Computed values

Sr4N2Cl (space group No. 166) was studied in r2SCAN+rVV10, where its formation energy from the elements equals -1.31 eV per atom. V2Mo4Al3C3 (space group C2/c) was studied in r²SCAN, where its formation energy from the elements equals -0.32 eV per atom. Within r²SCAN, Au2Ca8N3 (space group No. 12) is found to have a formation energy from the elements of -0.82 eV per atom. Within r²SCAN, TiZrAsP (space group No. 187) is found to have a formation energy from the elements of -1.35 eV per atom. Ba2InGa2 (space group C2/c) was studied in r²SCAN, where its formation energy from the elements equals -0.48 eV per atom. InPtPdGd (space group No. 186) was studied in r²SCAN, where its formation energy from the elements equals -0.95 eV per atom. Within r²SCAN, AgAuTe (space group F-43m) is found to have a formation energy from the elements of -0.01 eV per atom. AuCu5Pd12 (space group No. 12) was studied in r²SCAN, where its formation energy from the elements equals -0.06 eV per atom. AuAgRbBr6 (space group No. 1) was studied in r2SCAN+rVV10, where its formation energy from the elements equals -0.59 eV per atom. Au3Cu2Ge (space group No. 123) was studied in r²SCAN, where its formation energy from the elements equals 0.06 eV per atom. Tl5AsS4 (space group C2/m) was studied in r2SCAN+rVV10, where its formation energy from the elements equals -0.32 eV per atom. Ga10Os3Er2 (space group No. 127) was studied in r²SCAN, where its formation energy from the elements equals -0.49 eV per atom. Hf3NiRu2GaAl2 (space group Amm2) was studied in r²SCAN, where its formation energy from the elements equals -0.68 eV per atom. Sn2In2Ba2P (space group No. 12) was studied in r²SCAN, where its formation energy from the elements equals -0.64 eV per atom. Within r²SCAN, Li2La2Sb2O (space group I4/mmm) is found to have a formation energy from the elements of -1.70 eV per atom. Within r2SCAN+rVV10, Au2K6I3Cl (space group No. 12) is found to have a formation energy from the elements of -1.26 eV per atom. Ni3ZrSi2 (space group No. 12) was studied in r²SCAN, where its formation energy from the elements equals -0.77 eV per atom. Within r²SCAN, CsPN2 (space group No. 15) is found to have a formation energy from the elements of -0.68 eV per atom. Au6InGa (space group P4/mmm) was studied in r²SCAN, where its formation energy from the elements equals -0.06 eV per atom. Within r²SCAN, In2Pd9Ni (space group No. 123) is found to have a formation energy from the elements of -0.30 eV per atom. Within r²SCAN, YSc2Mg3 (space group P4/mmm) is found to have a formation energy from the elements of -0.06 eV per atom. MgBa2Cl6 (space group No. 14) was studied in r2SCAN+rVV10, where its formation energy from the elements equals -2.76 eV per atom. Measurements on NbS2 (phase not stated) find a formation enthalpy of -356 kJ/mol (298.15 K). NbS2 (space group R-3m) was studied in r2SCAN+rVV10, where its formation energy from the elements equals -1.15 eV per atom. Rb2WF8 (space group Imm2) was studied in r²SCAN, where its formation energy from the elements equals -3.02 eV per atom.